1. Fe1 Ga1 K2 Te4 (I-42m, tetragonal): HSE06 computed least direct gap 1.68 eV
2. lanthanum dioxymonocyanamide (La2O2(CN2)) (Cmce, orthorhombic): HSE06 computed least direct gap 4.94 eV
3. Cl6 Ho1 Na3 (R3, rhombohedral): HSE06 (remark: 4f levels left out) computed least direct gap 6.95 eV
4. F6 Hf1 Mg1 (R-3, rhombohedral): HSE06 computed least direct gap 10.33 eV